r2SCAN+rVV10 predicts that Zr2O2SeS (P4/nmm) has an E_compound − E_competing phases of 12 meV atom⁻¹.
r2SCAN+rVV10 predicts that Bi23MoAs8Te24 (Cm, #8) has an E_compound − E_competing phases of 103 meV atom⁻¹ and a N(E_F) of 0.00 per eV per atom.
r2SCAN+rVV10 predicts that KSc4Zr4Nb2C9F2 (R-3m, #166) has an E_compound − E_competing phases of 46 meV atom⁻¹, a cohesive energy of 6.99 eV atom⁻¹ and a N(E_F) of 0.11 per eV per atom.
r2SCAN gives Cs2NaLuH6 (Fm-3m) an E_compound − E_competing phases of 41 meV atom⁻¹.
r2SCAN gives Zr2FeAl3 (P63/mmc, #194) an E_compound − E_competing phases of 0 meV atom⁻¹.
r2SCAN+rVV10 predicts that LiIn3Al2As4Te2 (P-4m2, #115) (remark: with spin-orbit coupling) has an E_compound − E_competing phases of 31 meV atom⁻¹.
r2SCAN+rVV10 predicts that Si16S31 (P1, #1) has an E_compound − E_competing phases of 45 meV atom⁻¹.
r2SCAN gives B2 HfCo (Pm-3m, #221) an E_compound − E_competing phases of -169 meV atom⁻¹ and a N(E_F) of 0.38 per eV per atom.
HSE06 predicts that Sc2TiO5 (P21/c, #14) has an E_compound − E_competing phases of -23 meV atom⁻¹.
r2SCAN gives Ta5CN4 (R-3m, #166) an E_compound − E_competing phases of 40 meV atom⁻¹ and a N(E_F) of 0.11 per eV per atom.